{"formula": "Cu-Zn-Al compound Cu₂ZnAl₂", "sg": "No. 59", "case": "(100) surface plane, 8.1 Å slab", "xc": "HISS", "E_vac − EF [eV]": 4.6}
{"formula": "Zr5Ga2Sb", "sg": "Fmmm", "case": "neutral Ga interstitial, 32-atom cell", "xc": "r2SCAN meta-GGA", "DOS within ~0.4 eV of EF [states/eV per atom]": 0.900}